DFT results

| Compound | Space group | Method | Result | measured |
|---|---|---|---|---|
| Sr3CoTaO7 | Fmm2 | r²SCAN+U shifted to the HSE06 gap | RI at 589 nm (along a) 2.24; refractive index n_b at 589 nm 2.15; refractive index along the c axis at 589 nm 2.09 | - |
| C7H11NO4S | P-1, no. 2 | r²SCAN+rVV10 shifted to the HSE06 gap | n (λ = 589 nm, E at 36° to b) 1.57; real part of the refractive index at 589 nm with the electric field 41° off the a axis 1.80; refractive index n for 589 nm light polarised at 36° to the c axis 1.84 | - |
| CaCoPoO5 | C2/c, no. 15 | r²SCAN+U shifted to the HSE06 gap | refractive index n for 589 nm light polarised at 8° to the c axis 2.33; refractive index n_b at 589 nm 2.36; refractive index n for 589 nm light polarised nearly normal to the b–c plane 3.04 | - |
| Rb2K2PdO4 | C2/m | r²SCAN shifted to the HSE06 gap | real part of the refractive index at 589 nm with the electric field 31° off the a axis 1.48; n (λ = 589 nm, E at 42° to b) 2.58; n (λ = 589 nm, E at 49° to b) 3.33 | - |
| AgBiSBr2 | Cmcm | r²SCAN+rVV10 shifted to the HSE06 gap | RI at 589 nm (along a) 3.13; refractive index n_b at 589 nm 2.96; refractive index along the c axis at 589 nm 3.10 | - |
| lithium calcium bismuth antimonide Li3Ca3Bi2Sb | P-62m, no. 189 | r²SCAN+rVV10 shifted to the HSE06 gap | RI at 589 nm (polarization ⊥ c) 4.08; refractive index along the c axis at 589 nm 3.70 | - |
| Bi3Se2S2Cl | C2/m, no. 12 | r²SCAN+rVV10 shifted to the HSE06 gap | index of refraction at 589 nm for light polarized perpendicular to the ab-plane 3.97; RI at 589 nm (along a) 4.35; refractive index n_b at 589 nm 4.61 | - |
| K3EuV2O8 | P21/m | r²SCAN shifted to the HSE06 gap | real part of the refractive index at 589 nm with the electric field 31° off the a axis 1.82; refractive index n_b at 589 nm 1.83; refractive index n for 589 nm light polarised at 30° to the c axis 1.86 | - |
| Rb2KGa3F12 | R-3m | r²SCAN shifted to the HSE06 gap | RI at 589 nm (polarization ⊥ c) 1.42; refractive index along the c axis at 589 nm 1.43 | - |
| ordered AgInTe0.5Se1.5 | C2, no. 5 | r²SCAN+rVV10 shifted to the HSE06 gap | refractive index n for 589 nm light polarised nearly normal to the b–c plane 3.00; refractive index n_b at 589 nm 3.07; refractive index n for 589 nm light polarised at 6° to the c axis 3.09 | - |
| CmTaO4 | P2/c, no. 13 | r²SCAN shifted to the HSE06 gap | refractive index n for 589 nm light polarised at 13° to the c axis 2.06; refractive index n_b at 589 nm 2.09; real part of the refractive index at 589 nm with the electric field 20° off the a axis 2.19 | - |
| K3BrF2 | Immm, no. 71 | r²SCAN+rVV10 shifted to the HSE06 gap | RI at 589 nm (along a) 1.52; refractive index n_b at 589 nm 1.52; refractive index along the c axis at 589 nm 1.51 | - |
| WNCl3 | P-1, no. 2 | r²SCAN+rVV10 shifted to the HSE06 gap | n (λ = 589 nm, E at 36° to b) 2.34; real part of the refractive index at 589 nm with the electric field 18° off the a axis 2.41; refractive index n for 589 nm light polarised at 51° to the c axis 2.43 | - |
| KIBrF | R3m | r²SCAN+rVV10 shifted to the HSE06 gap | RI at 589 nm (polarization ⊥ c) 1.60; refractive index along the c axis at 589 nm 2.21 | - |
| gadolinium copper sulfide GdCuS2 | P21/c, no. 14 | r²SCAN shifted to the HSE06 gap | RI at 589 nm (along a) 3.05; refractive index n_b at 589 nm 3.21; index of refraction at 589 nm for light polarized perpendicular to the ab-plane 3.24 | - |
| Rb2Ba(CO3)2 | R-3m, no. 166 | r²SCAN shifted to the HSE06 gap | RI at 589 nm (polarization ⊥ c) 1.63; refractive index along the c axis at 589 nm 1.51 | - |
| C13H9ClN2O2 | P21 | r²SCAN+rVV10 shifted to the HSE06 gap | real part of the refractive index at 589 nm with the electric field 15° off the a axis 1.66; refractive index n_b at 589 nm 2.13; refractive index n for 589 nm light polarised at 11° to the c axis 2.73 | - |
| PbTe | Cm | r²SCAN+rVV10 shifted to the HSE06 gap | real part of the refractive index at 589 nm with the electric field 10° off the a axis 5.49; refractive index n_b at 589 nm 5.61; refractive index (589 nm, nearly ⊥ ab plane) 5.90 | PbTe (Fm-3m): refractive index = 5.76 (at 8266 nm) |
| strontium zinc nitride SrZn2N2 | P-3m1, no. 164 | r²SCAN shifted to the HSE06 gap | RI at 589 nm (polarization ⊥ c) 2.74; refractive index along the c axis at 589 nm 2.82 | - |
| Rb3HSe2O8 | C2/m, no. 12 | r²SCAN shifted to the HSE06 gap | refractive index (589 nm, nearly ⊥ ab plane) 1.59; refractive index n_b at 589 nm 1.62; real part of the refractive index at 589 nm with the electric field 4° off the a axis 1.65 | - |
| Tl2PuGeSe4 | P2/m, no. 10 | r²SCAN+rVV10 shifted to the HSE06 gap | real part of the refractive index at 589 nm with the electric field 17° off the a axis 3.53; refractive index n_b at 589 nm 3.91; refractive index n for 589 nm light polarised at 34° to the c axis 4.05 | - |
| Cs2Ac2NpS6 | C2/m | r²SCAN+rVV10 shifted to the HSE06 gap | index of refraction at 589 nm for light polarized perpendicular to the ab-plane 2.01; RI at 589 nm (along a) 2.14; refractive index n_b at 589 nm 2.15 | - |
| Ba2AtBrF2 | P4mm, no. 99 | r²SCAN shifted to the HSE06 gap + SOC | RI at 589 nm (polarization ⊥ c) 1.94; refractive index along the c axis at 589 nm 1.92 | - |
| potassium nickel rhodium bromide KNiRhBr6 | P312, no. 149 | r²SCAN+U+rVV10 shifted to the HSE06 gap | RI at 589 nm (polarization ⊥ c) 2.21; refractive index along the c axis at 589 nm 2.06 | - |
| strontium manganese molybdenum oxide Sr2MnMoO6 | C2/c, no. 15 | r²SCAN+U shifted to the HSE06 gap | refractive index n_b at 589 nm 2.59; refractive index n for 589 nm light polarised at 10° to the c axis 2.70; real part of the refractive index at 589 nm with the electric field 10° off the a axis 2.93 | - |
| ZrNBr | R-3m, no. 166 | r²SCAN+rVV10 shifted to the HSE06 gap | RI at 589 nm (polarization ⊥ c) 2.52; refractive index along the c axis at 589 nm 2.44 | - |
| lanthanum scandium oxide La3ScO6 | Cmc21, no. 36 | r²SCAN shifted to the HSE06 gap | RI at 589 nm (along a) 2.00; refractive index n_b at 589 nm 2.00; refractive index along the c axis at 589 nm 2.02 | - |
| BiGa3(BO3)4 | R32, no. 155 | r²SCAN shifted to the HSE06 gap + SOC | RI at 589 nm (polarization ⊥ c) 1.98; refractive index along the c axis at 589 nm 1.90 | - |
| Pm4N2S3 | C2/m, no. 12 | r²SCAN shifted to the HSE06 gap | refractive index n for 589 nm light polarised at 62° to the c axis 2.60; real part of the refractive index at 589 nm with the electric field 23° off the a axis 2.62; refractive index n_b at 589 nm 2.64 | - |
| SrIrF6 | P-1 | r²SCAN shifted to the HSE06 gap | real part of the refractive index at 589 nm with the electric field 36° off the a axis 1.68; refractive index n for 589 nm light polarised at 42° to the c axis 1.77; n (λ = 589 nm, E at 18° to b) 1.83 | - |
| CuI | P3m1 | r²SCAN shifted to the HSE06 gap + SOC | RI at 589 nm (polarization ⊥ c) 2.41; refractive index along the c axis at 589 nm 2.49 | CuI (marshite, F-43m): refractive index = 2.346 (at 589 nm, natural crystal), refractive index = 2.35 (at 589 nm) |
| Na4CoO4 | P-1 | r²SCAN+U shifted to the HSE06 gap | refractive index n for 589 nm light polarised at 53° to the c axis 1.85; n (λ = 589 nm, E at 29° to b) 1.89; real part of the refractive index at 589 nm with the electric field 35° off the a axis 1.91 | - |